iron gallium ruthenium oxide FeGaRuO₆ (P3̄1c, trigonal) / r2SCAN+U / plasma frequency 1.44 eV / rms Fermi velocity 1.79 ×10⁵ m/s / resistivity times mean free path 45.8 ×10⁻¹⁶ Ω m² / lowest plasma frequency 1.44 eV / highest plasma frequency 1.45 eV / resistivity times mean free path along best axis 44.1 ×10⁻¹⁶ Ω m²
Ca-Zn-Al compound Ca₂Zn₃Al₆ (P6̄2m, hexagonal) / r2SCAN meta-GGA / quadrupole coupling size (Zn) 7.41 MHz / highest NQR line (Zn) 2.11 MHz
Ca₃Cl₃N (P2₁/m, monoclinic) / r2SCAN meta-GGA / nearest neighbours (Ca–N) 2.43 Å / nearest neighbours (Ca–Cl) 2.68 Å
samarium terbium bromide SmTbBr₃ (C2/m, monoclinic) / r2SCAN+rVV10 shifted to the HSE06 gap / refractive index at long wavelengths 2.77 / electronic permittivity 7.67 / refractive index at 589 nm 2.33 / birefringence at long wavelengths 0.273 / birefringence at 589 nm 0.589 / onset of direct absorption at 1 per μm 1.26 eV
TlLuBeS3 (Cmcm) / r2SCAN meta-GGA / formation energy -1.47 eV/atom
Ti-Pd-Pt compound Ti₂Pd₃Pt₃ (P6₃/mmc, hexagonal) / r2SCAN meta-GGA / mean Bader charge (Ti) 1.66 e / mean Bader charge (Pd) -0.39 e / mean Bader charge (Pt) -0.72 e
strontium cerium tantalum nitride Sr₂CeTa₂N₆ (I4/mmm, tetragonal) / HSE06 hybrid DFT / calculated least direct gap 1.86 eV / calculated band gap with spin-orbit coupling 1.58 eV / calculated least direct gap with spin-orbit coupling 1.85 eV
Sc-Pd-In compound ScPd₂In₃ (Pmc2₁, orthorhombic) / r2SCAN meta-GGA / bulk modulus 98 GPa
silver niobium sulfide AgNbS₄ (P1, triclinic) / r2SCAN meta-GGA / nearest neighbours (S–S) 2.04 Å / nearest neighbours (Ag–S) 2.41 Å / nearest neighbours (Nb–S) 2.52 Å
stillwellite-type BBaO₅P / r2SCAN meta-GGA / mean electron effective mass 0.50 m_e
Cl₄CrCsH₁₈N₆O₈ (R3̄, rhombohedral) / r2SCAN+U+rVV10 / other spins edge below the valence band top 0.19 eV / other spins edge above the conduction band bottom 0.28 eV
calcium manganese carbide CaMn₂C₂ (Fddd, orthorhombic) / r2SCAN meta-GGA / resistivity times mean free path along worst axis 26.6 ×10⁻¹⁶ Ω m²